DFT results

Q: What does rev-vdW-DF2 give for cyclo[C(C(CH)(CH3))CHCHC(CH2)CHCH](ads) on Ru(0001)?
A: The shortest bond from adsorbate C to surface Ru is 2.06 Å, the C-H bond length within the adsorbate is 1.14 Å and the longest C-C bond length within the adsorbate is 1.51 Å.